Calculated properties

According to rev-vdW-DF2, zinc selenogallate (ZnGa2Se4) in Cm has a density of states within about 0.4 eV of the Fermi energy of 0.129 states/eV per atom.